First-principles data

PET-OMat-S (machine-learned potential) predicts that Sn3GeHf2N8 (Pm) has a heat of formation of -0.37 eV per atom.